DFT results

PBEsol ΔSCF on r2SCAN+rVV10 geometries run on bare Ru(0001), surface Ru atom (bonded to 9 Ru, and to Ni of the adsorbate; level with the adsorbate-free surface's top heavy atom; one of 2 alike) beside intact adsorbed NiCp2, coverage 0.99 per nm² (remark: its lab check passed, but had no case like this; partly dissociated, with a bond stretched by over 18%) finished: Ru 3d5/2 core-level binding energy (CLBE, Fermi-level reference, aligned to one measured peak) = 279.72 eV, ΔBE(Ru 3d5/2) vs. the substrate peak = -0.28 eV